Ti4Cu4Al23Ga (space group Fmmm)
functional: DFT (r2SCAN)
cell length a: 10.88 Å
b: 11.09 Å
c lattice constant: 16.22 Å

(100)-oriented orthorhombic CdHg2SeTe2 surface (space group Imm2, no. 44), film 4.5 angstroms in thickness
functional: hybrid DFT (HSE06)
ionization potential: 5.63 eV

monoclinic ordered Si0.5Ge0.5 (space group P21/m, no. 11)
functional: hybrid DFT (HSE06)
calculated E_gap: 0.96 eV
expt.: Si0.5Ge0.5 (alloy, amorphous): optical gap = 1.43 eV (film, hydrogenated a-Si,Ge:H, about 50 at.% Ge, magnetron sputtered, Tauc plot)

trigonal Co4Pd3 (space group P3m1, no. 156)
functional: MACE-MPA-0 (machine-learned potential)
formation energy from the elements: 0.09 eV/atom

orthorhombic Zr3Ge2SiN8 (space group Imm2, no. 44), neutral vacant germanium site (Va_Ge), supercell size: 28 atoms, reference: pure elements
functional: DFT-PBEsol
remark: doubtful: the cell, or its vacuum, may be too small for this result
energy of formation: 3.07 eV

rhombohedral VMn3Se6 (space group R3, no. 146), cobalt on the manganese site (Co_Mn) (site 2 of 3), substituted fraction x = 1/9
functional: DFT-PBEsol
remark: not the ground state; doubtful
DOS within ~0.4 eV of EF: 0.768 states/eV per atom
DOS spin polarization near EF: -13.87 %
net spin magnetisation per cell: 18.52 Bohr magnetons
highest spin moment of any atom: 2.928 Bohr magnetons

Cd3HgS2Te2 (space group Amm2), In substituting for Cd (site 1 of 2), 1 in 12
functional: hybrid DFT (HSE06)
calculated energy separation between the highest filled and lowest empty states: 0.000 eV

MnRh5In4 (space group P4/mmm), (101) surface, 12.4 Å film
functional: hybrid DFT (HSE06)
remark: doubtful: it includes the strain energy of another functional's geometry
E_surf: 2.03 J/m^2

triclinic Mg3Mn2SnBr18 (space group P-1, no. 2)
functional: DFT (r2SCAN)
average distance between Mn and its 6 nearest neighbours: 2.477 Å

YTi2Ir2, (100) film, about 8 Å thick (on the ordered crystal's own axes)
functional: hybrid DFT (HSE06)
DOS within ~0.2 eV of EF: 0.842 states/eV per atom

hexagonal NbRu3 (space group P63/mmc, no. 194)
functional: rMS-RPBEl
remark: doubtful: it includes the strain energy of another functional's geometry
formation energy from the elements: -0.13 eV/atom

orthorhombic BaPd2P2 (space group Cmme, no. 67)
functional: rMS-RPBEl
DOS within ~0.4 eV of EF: 0.520 states/eV per atom